First-principles data

reaction Mo((CH3)3CNH)N* → MoN* + (CH3)3CNH* on Mo/N-terminated β-Mo2N(001) by RPBE//rev-vdW-DF2 (remark: no saddle, as the path falls straight to the products) => barrier along the proposed path, relative to the adsorbed reactant 1.24 eV
SiH2I2(ads) → SiH2I(ads) + I(ads) on TiSi(210) (Si termination, b < c < a setting) by RPBE//rev-vdW-DF2 (remark: it probably has a faster way to split; no saddle, as the path falls straight to the products) => barrier along the proposed path, relative to the adsorbed reactant 0.04 eV, highest energy on the proposed pathway, relative to the vapour-phase reactant -0.73 eV
splitting of surface-bound N2H4 into 2 surface-bound NH2 fragments on iridium(111) with a pre-existing fluorine coverage of 13.6 atoms per nm², 1.03 nm² cell by RPBE//rev-vdW-DF2 (remark: no saddle, and the path may rise further) => barrier along the proposed path, relative to the adsorbed reactant 0.87 eV, maximum energy along the proposed path relative to the separately adsorbed products 0.59 eV
the reaction cyclo[CH(SiH2)CHCHCHCH]* → (Cp)* + SiH2* on Ni-terminated δ-Ni2Si(100) (axes b < a < c) by r²SCAN+rVV10//rev-vdW-DF2 (remark: the same calculation in rev-vdW-DF2 missed its lab check; no saddle, as the path falls straight to the products) => barrier along the proposed path, relative to the adsorbed reactant 0.67 eV
dissociation of adsorbed W(CH2)(CH3)5 into adsorbed W(CH3)5 and CH2 on the Si-terminated (112) surface of tetragonal WSi2 by rev-vdW-DF2 (remark: this method missed its lab check; the surface itself rearranges; the barrier may be far too high, as the path may not begin at the reactant's lowest pose; no saddle, as the path falls straight to the products) => barrier along the proposed path, relative to the adsorbed reactant 0.32 eV
the reaction Al(CH3)Cl2* → Al(CH3)Cl* + Cl* on Ru(0001) by r²SCAN+rVV10//rev-vdW-DF2 (remark: the same calculation in rev-vdW-DF2 missed its lab check; a bond is so stretched that an adsorbate may be little more than its pieces; the path may not begin at the reactant's pose; no saddle, as the path falls straight to the products) => barrier along the proposed path, relative to the adsorbed reactant 0.12 eV
loss of the CH3CH(CH3)NC(CH2)NCH(CH3)CH3 ligand from Ni(CH3CH(CH3)NC(CH2)NCH(CH3)CH3)* to give Ni* + CH3CH(CH3)NC(CH2)NCH(CH3)CH3* on the Si termination of NiSi2(111) by rev-vdW-DF2 (remark: this method missed its lab check; no saddle was found on the path) => barrier along the proposed path, relative to the adsorbed reactant 0.28 eV
reaction Ru(C6H6)(chd)* → Ru(C6H6)* + chd* on Al-terminated RuAl(100), chd: 1,3-cyclohexadiene by rev-vdW-DF2 (remark: this method missed its lab check; a lower path, on which other bonds change too, may exist; a much lower path may exist; no saddle, and the path may rise further) => barrier along the proposed path, relative to the adsorbed reactant 3.26 eV, highest energy on the proposed pathway, relative to the vapour-phase reactant 2.63 eV
surface reaction HI(ads) → H(ads) + I(ads) on Al-terminated Al3Ta(110) by optB88-vdW//rev-vdW-DF2 (remark: the same calculation in rev-vdW-DF2 missed its lab check; no saddle, as the path falls straight to the products; the top lies below the separated reactants or products) => barrier along the proposed path, relative to the adsorbed reactant -0.01 eV, highest energy on the proposed pathway, relative to the vapour-phase reactant -0.37 eV
dissociation of adsorbed SiHF3 into adsorbed SiF3 and H on W(110) by rev-vdW-DF2 (remark: this method missed its lab check; it probably has a faster way to split; no saddle was found on the path) => barrier along the proposed path, relative to the adsorbed reactant 0.05 eV, highest energy on the proposed pathway, relative to the vapour-phase reactant -0.17 eV
SiH2Cl2* dissociation into SiH2Cl* + Cl* on ScSi(010) (Sc/Si termination, c < a < b setting) by optB88-vdW//rev-vdW-DF2 (remark: the same calculation in rev-vdW-DF2 missed its lab check; it probably has a faster way to split; no saddle was found on the path) => barrier along the proposed path, relative to the adsorbed reactant 0.00 eV, highest energy on the proposed pathway, relative to the vapour-phase reactant -2.46 eV
the reaction SiOH* → OH* + Si* on Ru/Si-terminated CsCl-type RuSi(110) by optB88-vdW//rev-vdW-DF2 (remark: the same calculation in rev-vdW-DF2 missed its lab check; no saddle was found on the path) => barrier along the proposed path, relative to the adsorbed reactant 1.21 eV
the reaction AlH3Br* → AlH3* + Br* on Mo(110) by r²SCAN+rVV10//rev-vdW-DF2 (remark: the same calculation in rev-vdW-DF2 missed its lab check; a bond is so stretched that an adsorbate may be little more than its pieces; no saddle, as the path falls straight to the products; further bonds break past the saddle) => barrier along the proposed path, relative to the adsorbed reactant 0.14 eV
SiH2* → SiH* + H* on the Si-terminated tetragonal MoSi2(112) surface by optB88-vdW//rev-vdW-DF2 (remark: the same calculation in rev-vdW-DF2 missed its lab check; the surface itself rearranges; no saddle, as the path falls straight to the products) => barrier along the proposed path, relative to the adsorbed reactant 0.69 eV
breakup of surface-bound Ti(CH3C(CH2)CH3)(CH3)Cl2 into Ti(CH3)Cl2 and CH3C(CH2)CH3 adsorbates on aluminum-terminated gamma-TiAl(110) by RPBE//rev-vdW-DF2 (remark: no saddle, as the path falls straight to the products; the top lies below the separated reactants or products) => barrier along the proposed path, relative to the adsorbed reactant -0.36 eV
Ta(NH2)Br3* → Ta(NH2)Br2* + Br* on the N-terminated ε-TaN(10-11) surface by r²SCAN+rVV10//rev-vdW-DF2 (remark: the same calculation in rev-vdW-DF2 missed its lab check; no saddle, as the path falls straight to the products; the top lies below the separated reactants or products) => barrier along the proposed path, relative to the adsorbed reactant -0.03 eV